Simulation summary

* oxygen vacancy near the a-SiO<sub>2</sub>/a-InGaZnO<sub>4</sub> interface (model 2), interface 2, depth 0.5 Å into a-InGaZnO<sub>4</sub>, CN(In) = 2, CN(Si) = 1: TASK (remark: one site in one model; the glass itself may hold the carrier; the defect moves or rebonds away from this site; not converged with the cell's size; a lower structure may be missing; the same calculation in HSE06 missed its lab check) thermodynamic charge-state transition energy (+2/0) measured from the valence band top of amorphous InGaZnO<sub>4</sub> 2.37 eV